Simulation summary

Calculations on the etch step (*O)3SiF + HF(g) + HF(g) → (*O)2SiF2 + *OH + HF(g) (HF breaking the Si-O back bond, with a second HF as the proton's relay) on amorphous SiO₂ surface with 1.4 free OH/nm² (at the Si that starts bonded to F at 1.58, O at 1.63, O at 1.63 and O at 1.65 Å, whose 1.65 Å bond breaks, 1.45 nm² cell) with r²SCAN+rVV10 (remark: a lower adsorbed state, with the proton already passed, may exist; one patch of a glass that a learned potential made; one site of one small amorphous model; the surface is metastable, as it has a lower form) yield an E_coads(with ZPE) − E_coads(without ZPE) for both molecules before reaction of 0.17 eV. With r²SCAN+rVV10, we obtain for the etch step *ZrF5 + *O + HF(g) + HF(g) → *ZrF5-F + *O-H + HF(g) (HF splitting its H-F bond over ZrF5 and O, with a second HF as the proton's relay) on fluorinated monoclinic ZrO2(-111), with 18.0 F per nm² (1.33 nm² cell) (remark: the surface is metastable, as it has a lower form) an E_coads(with ZPE) − E_coads(without ZPE) for both molecules before reaction of 0.16 eV. With r²SCAN+rVV10, we obtain for the etch step (*Si)(*SiH)2SiF + HF(g) + H2O(g) → (*SiH)2SiF2 + *SiH + H2O(g) (HF breaking the Si-Si back bond, with H2O as the proton's relay) on Si(110), with one H on each top Si atom (1.25 nm² cell) an E_coads(with ZPE) − E_coads(without ZPE) for both molecules before reaction of 0.16 eV and a ΔE_ZPE (separated reactants → separated products) of 0.02 eV.